Computed values

WNbSi4C6 [P3m1]
functional: SevenNet-0 (machine-learned potential)
lowest zone-center optical phonon frequency (negative if imaginary): 56.57 cm^-1